{"formula": "B at the Σ9 (221)[11̄0] symmetric tilt grain boundary in bcc W", "case": "occupying W lattice sites, 1.11 solutes per nm²", "xc": "PBEsol + SOC + Landauer transport", "remark": "the same calculation in r2SCAN missed its lab check on pure metals' clean boundaries; may not be converged", "specific resistance added to the clean boundary's [fΩ m²]": 0.18, "specific resistance [fΩ m²]": 2.12, "mean electron reflection probability [%]": 62.3, "Landauer conductance per area [×10¹⁵ S/m²]": 0.2937}
{"formula": "bcc-Mo Σ17(530)[001] STGB (solute: Ta)", "case": "occupying Mo lattice sites, 3.46 solutes per nm²", "xc": "LAK + Landauer transport", "remark": "the same calculation in r2SCAN missed its lab check on pure metals' clean boundaries; may not be converged", "specific resistance added to the clean boundary's [fΩ m²]": 0.089, "specific resistance [fΩ m²]": 1.03, "mean electron reflection probability [%]": 54.3, "Landauer conductance per area [×10¹⁵ S/m²]": 0.5290}
{"formula": "Ni at the Σ3 (112)[1-10] symmetric tilt grain boundary in fcc Al", "case": "interstitial, 5.12 solute atoms per nm²", "xc": "PBEsol + Landauer transport", "remark": "the same calculation in r2SCAN missed its lab check on pure metals' clean boundaries; may not be converged", "specific resistance added to the clean boundary's [fΩ m²]": 0.214, "specific resistance [fΩ m²]": 0.510, "mean electron reflection probability [%]": 43.3, "Landauer conductance per area [×10¹⁵ S/m²]": 0.8480}
{"formula": "Ti substituting for Al at the Σ7 (321)[-111] symmetric tilt grain boundary in CsCl-type NiAl", "case": "3.26 solute atoms per nm²", "xc": "PBEsol + Landauer transport", "remark": "the same calculation in r2SCAN missed its lab check on pure metals' clean boundaries; may not be converged", "specific resistance added to the clean boundary's [fΩ m²]": 0.325, "specific resistance [fΩ m²]": 1.03, "mean electron reflection probability [%]": 52.1, "Landauer conductance per area [×10¹⁵ S/m²]": 0.5035}
{"formula": "B at the Σ9 symmetric tilt GB in fcc Ir with boundary plane (114) and tilt axis [11̄0]", "case": "interstitial site, solute coverage 3.19 atoms/nm²", "xc": "LAK + Landauer transport", "remark": "the same calculation in r2SCAN missed its lab check on pure metals' clean boundaries; a lower structure may exist; may not be converged", "specific resistance added to the clean boundary's [fΩ m²]": -0.018, "specific resistance [fΩ m²]": 0.552, "mean electron reflection probability [%]": 52.7, "Landauer conductance per area [×10¹⁵ S/m²]": 0.9546}
{"formula": "P substituting for Al at the Σ5 (310)[001] symmetric tilt grain boundary in θ-CuAl2", "case": "with 1.1 solute atoms per square nanometre", "xc": "r²SCAN + Landauer transport", "remark": "this method missed its lab check on pure metals' clean boundaries; may include another fault beside the boundary; may not be converged", "specific resistance added to the clean boundary's [fΩ m²]": 0.148, "specific resistance [fΩ m²]": 0.651, "mean electron reflection probability [%]": 37.6, "Landauer conductance per area [×10¹⁵ S/m²]": 0.5779}
{"formula": "Co_Al at the Σ3 (112)[11̄0] STGB in L1₂ Al₃Sc", "case": "with 0.61 solute atoms per square nanometre", "xc": "PBEsol + Landauer transport", "remark": "the same calculation in r2SCAN missed its lab check on pure metals' clean boundaries; what a magnetic solute adds depends strongly on the functional; the functionals differ on the solute's moment; may not be converged; its magnetic state is unsure", "specific resistance added to the clean boundary's [fΩ m²]": 0.21, "specific resistance [fΩ m²]": 1.94, "mean electron reflection probability [%]": 52.3, "Landauer conductance per area [×10¹⁵ S/m²]": 0.2692}